Computed values

Calculations on the sublimation 1/2 Al2(C7H17N2O)2(Me)4(s) → AlC9H23N2O(g) (C7H17N2O has SMILES CN(C)CC([O-])CN(C)C) (molecular crystal, space group P1̄, 1 formula unit per primitive cell, hypothetical structure derived from the In analogue, idealized ordered version of a disordered crystal) with PBE0-D4//rev-vdW-DF2 (remark: the same calculation in rev-vdW-DF2 missed its lab check on differences between like compounds) yield a ΔH_sub(298 K) of 113.0 kJ mol⁻¹. Calculations on solid Zr(C13H14)(OMe)(Me) (C13H14 has SMILES CC(C)(c1ccc[cH-]1)c1ccc[cH-]1) (molecular crystal, space group P21/c, 4 formula units per primitive cell) with r2SCAN+rVV10//rev-vdW-DF2 (remark: the same calculation in rev-vdW-DF2 missed its lab check on differences between like compounds) yield a ΔH_sub(298 K) of 111.0 kJ mol⁻¹.